DFT results

r²SCAN predicts that the (110) facet of SnAgF5 in C2/c, #15 has a γ_surf of 0.3 J m⁻².